| Formula | Symmetry | System | Method | Remark | Result | experiment |
|---|---|---|---|---|---|---|
| Cu4AuZr | F-43m | - | PET-OMat-S (machine-learned potential) | without LO-TO splitting | top optical phonon 322 cm⁻¹ | - |
| Sr2PtSe | R-3m | - | DFT (PBEsol) | doubtful | mean electronic relative permittivity 8.513; long-wavelength refractive index (mean over directions) 2.918 | - |
| HfZnIn | P63/mmc | - | MACE-MPA-0 (machine-learned potential) | - | elastic constant C44 77.03 GPa; Poisson's ratio (Hill average) 0.262; longitudinal speed of sound in a polycrystal 4.005 km/s; transverse speed of sound in a polycrystal 2.273 km/s; elastic Debye temperature 281.3 K | - |
| GaZn2CuTe4 | I-42m | - | MACE-MPA-0 (machine-learned potential) | without LO-TO splitting | top optical phonon 185 cm⁻¹ | - |
| AgAu3 | Cmmm | - | HSE06 hybrid DFT | doubtful: it includes the strain energy of another functional's geometry | energy of formation -0.04 eV per atom | - |
| Cu2AgI4 | P-42m | - | GFN1-xTB (tight binding) | - | density of states within about 0.2 eV of the Fermi level 1.194 states/eV per atom; shear modulus (Hill average) 8.66 GPa; Young's modulus (Hill average) 22.88 GPa; elastic constant C11 31.22 GPa; elastic constant C12 19.20 GPa; elastic constant C13 16.89 GPa | - |
| TiZrC2 | R-3m | - | r2SCAN meta-GGA | - | density of states within about 0.2 eV of the Fermi level 0.135 states/eV per atom; Drude plasma energy (mean over directions) 3.531 eV; Drude plasma energy (in the basal plane) 3.463 eV; Drude plasma energy (along c) 3.664 eV; resistivity times mean free path, ρλ (mean over directions) 27.02 10⁻¹⁶ Ω m²; resistivity times mean free path, ρλ (in the basal plane) 28.74 10⁻¹⁶ Ω m² | - |
| TiSeTe | F-43m | - | PET-OMAD-S (machine-learned potential) | - | volume 23.7 Å³ per atom | - |
| zincblende aluminum arsenide | - | +1.5% biaxial strain in the (110) plane | TM | - | calculated smallest direct gap 2.115 eV | unstrained AlAs (zincblende, F-43m): smallest direct gap 3.02 eV (300 K) |
| InAl2P2Bi | Cm | on the lattice of InAl2P2Sb | HSE06 hybrid DFT | - | calculated band gap 1.21 eV | - |
| TiHf2Te6 | C2/m | - | r²SCAN+rVV10 | - | volume 29.7 Å³ per atom | - |
| In2CdSc3La3Mg3 | Imm2 | - | r²SCAN+SOC | - | calculated band gap 0.00 eV | - |
| Ba2SeH2 | P-3m1 | - | BEEF-vdW | - | energy of formation -1.17 eV per atom | - |
| ScYN2 | Cmmm | - | DFT (PBEsol) | without LO-TO splitting | top optical phonon 545 cm⁻¹ | - |
| Ga4Al4TeSe7 | P3m1 | +1% uniaxial strain along [11-20] | DD-RSH-CAM+SOC | - | calculated band gap 1.31 eV | - |
| ordered Ge0.25Si0.75 | Cc | +3% uniaxial strain along [100], other dimensions held | Tersoff (force field) | - | energy relative to the unstrained cell 7.681 meV/atom; uniaxial stress, positive in tension 4.255 GPa | - |